First-principles data

crystal  system  functional  remark  result
surface reaction Mo(NH₂)(CO)₄(ads) → Mo(CO)₄(ads) + NH₂(ads) on Mo/N-terminated β-Mo₂N(001)  -  harmonic transition-state theory on RPBE//rev-vdW-DF2  a bond is so stretched that an adsorbate may be little more than its pieces; a ligand is bound by another atom than usual  log10 k_b (s⁻¹ per site, unit coverages) at 300 °C 13.1
surface reaction Pt(cyclo[C(CH₂)CHCHCHCH])_ads → Pt_ads + cyclo[C(CH₂)CHCHCHCH]_ads on Pt(111)  -  harmonic transition-state theory on RPBE//rev-vdW-DF2  -  log10 k_b (s⁻¹ per site, unit coverages) at 300 °C 8.1
dissociation of adsorbed N₂O into adsorbed NO and N on Ir(111) with 1.9 preadsorbed Cp ligands per nm²  1.61 nm² cell  harmonic transition-state theory on RPBE//rev-vdW-DF2  the layer has a lower arrangement that the search missed; the barrier may be too high, as the path starts above the reactants' lowest state; counts from the reactant's rearranged layer; the top may be too high, as its layer is in a higher form than the reactant's  log10 k_b (s⁻¹ per site, unit coverages) at 300 °C 1.8; log10(reaction probability per collision from the gas) at 300 °C, site blocking by the layer ignored -7.9
Al(CH₃)₂_ads + RuCl₂(CO)₃_ads → Al(CH₃)₂Cl_ads + RuCl(CO)₃_ads over Ru(0001)  -  harmonic transition-state theory on r2SCAN+rVV10//rev-vdW-DF2  the same calculation in rev-vdW-DF2 missed its lab check on barriers; a ligand is bound by another atom than usual; only an estimate, as no saddle converged  log10 k_b (s⁻¹ per site, unit coverages) at 300 °C 7.5